r²SCAN shifted to the HSE06 gap run on ReNaKH9 (Pnma) finished: RI (long-wavelength limit) = 1.76, electronic dielectric constant = 3.10, n(589 nm) = 1.79, birefringence Δn at long wavelengths = 0.012, refractive-index anisotropy at 589 nm = 0.012, Abbe number = 40
r2SCAN meta-GGA run on Nb3Mo3Al2 (R32) finished: incompressibility = 199 GPa
r2SCAN meta-GGA run on Zr4SnC2Bi (P-6m2) finished: mean Bader basin volume V_Bader of Zr = 14.3 Å^3, mean Bader basin volume V_Bader of Sn = 29.6 Å^3, mean Bader basin volume V_Bader of C = 15.3 Å^3, mean Bader basin volume V_Bader of Bi = 30.1 Å^3
r2SCAN meta-GGA run on Pt3MnLa2Sb4 (P-4m2) finished: electronic density of states N(E_F) with SO coupling = 0.31 per eV per atom
r2SCAN meta-GGA run on ordered Sc3In0.5Al0.5 (P4/mmm) finished: interband imaginary permittivity ε″ at 0.5 eV = 53, interband imaginary permittivity ε″ at 0.75 eV = 37, interband imaginary permittivity ε″ at 1 eV = 30, interband imaginary permittivity ε″ at 1.25 eV = 33, interband imaginary permittivity ε″ at 1.5 eV = 28, interband imaginary permittivity ε″ at 2 eV = 15
r²SCAN+rVV10 run on C12H13CdCl2N5 (P-1) finished: formation energy = -0.14 eV atom⁻¹
r2SCAN meta-GGA run on CrTa4 (I4/m) finished: incompressibility = 210 GPa
r2SCAN meta-GGA run on MgZn2-type Re2Tb finished: density of states at the Fermi level = 0.73 per eV per atom
r2SCAN meta-GGA run on Al2AuNi3Hf2 (P3m1) finished: modulus of rigidity = 85.5 GPa, modulus of elasticity in tension = 219 GPa, Poisson ratio = 0.28, theoretical density = 10.7 g cm⁻³, bulk modulus under hydrostatic loading = 167 GPa, universal anisotropy index A^U = 0.06
r2SCAN meta-GGA run on AlHf6P2 (P-62m) finished: interband imaginary permittivity ε″ at 3 eV = 12, interband imaginary permittivity ε″ at 5 eV = 11
r2SCAN meta-GGA run on InNi2As (Pbcm) finished: 3d orbital population per Ni atom (occupied states) = 8.9, occupied Ni 3d band center relative to the Fermi level = -2.13 eV, 5s orbital population per In atom (occupied states) = 1.3, occupied In 5s band center relative to the Fermi level = -5.72 eV, 5p orbital population per In atom (occupied states) = 2.1, occupied In 5p band center relative to the Fermi level = -3.59 eV
r²SCAN+rVV10 run on BiTeSe4 (P2/m) finished: interband imaginary permittivity ε″ at 3 eV = 23, interband imaginary permittivity ε″ at 5 eV = 6.8
r2SCAN meta-GGA run on GaScY2N (P4/mmm) finished: V/N = 19.8 Å³/atom
r2SCAN meta-GGA run on Sn2In4Ba (P4_2/mnm) finished: 5p orbital population per Ba atom (occupied states) = 6.0, occupied Ba 5p band center relative to the Fermi level = -14.47 eV, 5s orbital population per In atom (occupied states) = 1.3, occupied In 5s band center relative to the Fermi level = -4.84 eV, 5p orbital population per In atom (occupied states) = 1.8, occupied In 5p band center relative to the Fermi level = -3.68 eV
r2SCAN meta-GGA run on Sn3IrRu2Mg3 (P-62m) finished: unscreened Drude plasma energy = 3.74 eV, lowest bare plasma energy over all polarisations = 3.16 eV, lowest volume plasmon energy E_p = 16.84 eV, plasmonic figure of merit −ε′/ε″ at 633 nm = 0.04, total solar absorptance of an opaque surface = 46 %, daylight transmittance of a 10 nm film = 36 %
r²SCAN+U run on IrNiCsF6 (Imma) finished: size of the spin moment per nickel atom with spin-orbit interaction included = 1.73 μB
r2SCAN meta-GGA run on Bi2In3O8 (C2/m) finished: 6s orbital population per Bi atom (occupied states) = 1.7, occupied Bi 6s band center relative to the Fermi level = -8.51 eV, 6p orbital population per Bi atom (occupied states) = 1.2, occupied Bi 6p band center relative to the Fermi level = -3.88 eV, 5s orbital population per In atom (occupied states) = 0.5, occupied In 5s band center relative to the Fermi level = -5.17 eV
r2SCAN meta-GGA run on PtSc6Se2 (P-62m) finished: shortest Sc–Pt bond length = 2.67 Å, shortest Sc–Se bond length = 2.84 Å
r2SCAN meta-GGA run on CdPtCa (Pnma) finished: reflectivity (450 nm) = 53 %, reflectivity (550 nm) = 54 %, reflectivity (633 nm) = 57 %, reflectivity (650 nm) = 57 %
r²SCAN+rVV10 run on InRbTe (Cmcm) finished: shortest In–In bond length = 2.93 Å, shortest In–Te bond length = 2.96 Å, shortest Rb–Te bond length = 3.61 Å
r²SCAN+rVV10 run on NaCl-type KI finished: shortest K–I bond length = 3.50 Å
r²SCAN+U+rVV10 run on CoLiBr3 (Ama2) finished: energy above hull (E_hull) = 51 meV/atom, theoretical density = 3.69 g cm⁻³
r²SCAN+rVV10 run on PdNbI6 (C2/m) finished: size of the spin moment per niobium atom with spin-orbit interaction included = 0.79 μB
r2SCAN meta-GGA run on Ba3Bi2P4O16 (C2/c) finished: elastic tensor component C46 = -3.3 GPa